DFT results

rev-vdW-DF2 predicts that a 4-atom Nb cluster on the bare GaN(10-10) surface (lowest form found, unreacted with the surface) (remark: the same calculation in r2SCAN+rVV10 missed its lab check; the program warned about an electronic state; the flat form isn't level) has a cohesive energy per atom of the adsorbed cluster, including its bonding to the surface, vs. free atoms (positive = bound) of 5.85 eV.
rev-vdW-DF2 predicts that Nb_2 cluster on β-Si3N4(10-10) with 4.5 NH2 and 4.5 NH groups per nm² (lowest form found, unreacted with the surface) (remark: the same calculation in r2SCAN+rVV10 missed its lab check; may include a change of the surface itself; rests on an intact structure that is metastable against reacting with the surface; the program warned about an electronic state) has a cohesive energy per atom of the adsorbed cluster, including its bonding to the surface, vs. free atoms (positive = bound) of 3.64 eV.
r2SCAN+rVV10 gives the Sb_3 cluster on H-terminated 4H-SiC(0001) (one H per top-layer Si atom) (lowest form found, unreacted with the surface) (remark: this method missed its lab check) a cohesive energy per atom of the adsorbed cluster, including its bonding to the surface, vs. free atoms (positive = bound) of 1.86 eV.
DFT (PBEsol) gives a cluster of 4 tin atoms on an octahedrally coordinated (1T) SnS2 monolayer (lowest form found, unreacted with the surface) (remark: the same calculation in r2SCAN+rVV10 missed its lab check; the program warned about an electronic state) a cohesive energy per atom of the adsorbed cluster, including its bonding to the surface, vs. free atoms (positive = bound) of 3.03 eV.
HSE06+D3(BJ)//r2SCAN+rVV10 predicts that Bi_6/Ge(100)-p(2×2), clean, asymmetric dimers (lowest form found, unreacted with the surface) (remark: the same calculation in r2SCAN+rVV10 missed its lab check) has a cohesive energy per atom of the adsorbed cluster, including its bonding to the surface, vs. free atoms (positive = bound) of 3.20 eV and a fragmentation energy, N → 4 + 2 atoms, both fragments adsorbed of 0.26 eV.
r2SCAN+rVV10 predicts that a 3-atom Mn cluster on bare InP(110) (lowest form found, unreacted with the surface) (remark: this method missed its lab check; an atom lies within the surface; rests on an intact structure that is metastable against reacting with the surface) has a cohesive energy per atom of the adsorbed cluster, including its bonding to the surface, vs. free atoms (positive = bound) of 2.79 eV.
RPBE predicts that a 6-atom Pd cluster on TiN(111), with a full layer of F in the places of the next N (lowest form found, unreacted with the surface) (remark: the same calculation in r2SCAN+rVV10 missed its lab check; rests on an intact structure that is metastable against reacting with the surface; an idealized termination) has a cohesive energy per atom of the adsorbed cluster, including its bonding to the surface, vs. free atoms (positive = bound) of 1.64 eV, a fragmentation energy, N → 4 + 2 atoms, both fragments adsorbed of 3.01 eV and a fragmentation energy, N → 3 + 3 atoms, both fragments adsorbed of 3.47 eV.